Crystal, Symmetry, System, Theory, Remark, Result
alpha-Al2O3, No. 167, "C atom occupying an Al lattice site adjacent to a C atom occupying an Al lattice site (CAl–CAl), q = -2, point group C_i", HSE06 at r2SCAN's lattice, -, bond length r(C–C) in the defect center 1.303 Å
OCH3-functionalized α-cristobalite SiO2(101) (4.9 groups/nm²), -, "C atom (in C6H6N; bonded to 2 C and N) of reacted aniline (split into C7H9N (with CH3 from the slab, with no bond to the surface) and H (on O)), adsorption density 0.61 nm⁻²", r2SCAN+rVV10, other products may be lower, bond length d(C-C) 1.40 Å; bond length d(C-N) 1.40 Å; vertical position with respect to the top non-H surface atom prior to adsorption 1.8 Å